Calculated properties

With DFT (r2SCAN), we obtain for the (111) facet of tetragonal FeNi2Rh in P4/mmm, No. 123 a WF of 4.80 eV.